Simulation summary

HSE06 run on MgZn2SeTe2 (Immm, orthorhombic) finished: density of states within about 0.2 eV of the Fermi energy = 0.125 states/eV per atom
PBEsol run on W4Fe5Ge (P4/mmm) finished: density of states within about 0.2 eV of the Fermi energy = 0.865 states/eV per atom, near-EF spin polarization = 50.06 %, highest spin moment of any atom = 1.727 μB
LDA run on Pd2Si (P63/mmc), at 15 GPa finished: density of states within about 0.2 eV of the Fermi energy = 0.415 states/eV per atom
r2SCAN run on Cd4SnS2Se3 (R-3m, rhombohedral) finished: density of states within about 0.2 eV of the Fermi energy = 0.102 states/eV per atom
r2SCAN run on CrTiF5 (Immm, orthorhombic) finished: density of states within about 0.2 eV of the Fermi energy = 0.135 states/eV per atom, near-EF spin polarization = 100 %, highest spin moment of any atom = 3.327 μB
LDA (VWN) run on WPd6Ga (P4/mmm, tetragonal) finished: density of states within about 0.2 eV of the Fermi energy = 0.717 states/eV per atom
PBEsol run on TiRu2Ni (P4/mmm) finished: density of states within about 0.2 eV of the Fermi energy = 0.970 states/eV per atom, ⟨vF⟩ = 3.971 10⁵ m/s
PBEsol run on Hf3AuN (Pm-3m), +2% biaxial strain in the (110) plane finished: density of states within about 0.2 eV of the Fermi energy = 0.559 states/eV per atom, strain energy = 12.13 meV per atom, average in-plane stress (σxx + σyy)/2 (tensile > 0) = 5.924 GPa
r2SCAN run on HfTa (Pm-3m, cubic), -1.5% biaxial strain parallel to (001) finished: density of states within about 0.2 eV of the Fermi energy = 1.771 states/eV per atom, ⟨vF⟩ = 4.360 10⁵ m/s, average in-plane stress (σxx + σyy)/2 (tensile > 0) = -0.225 GPa
r2SCAN run on orthorhombic Cu2GeSe3, +2.25% uniaxial deformation along [010] finished: density of states within about 0.2 eV of the Fermi energy = 0.125 states/eV per atom, strain energy = 2.803 meV per atom, uniaxial stress (tension positive) = 1.927 GPa
WC run on PtCuGaIn (F-43m, cubic) finished: density of states within about 0.2 eV of the Fermi energy = 0.262 states/eV per atom, ⟨vF⟩ = 10.09 10⁵ m/s
HSEsol run on Au7Si2 (P-3m1) finished: density of states within about 0.2 eV of the Fermi energy = 0.227 states/eV per atom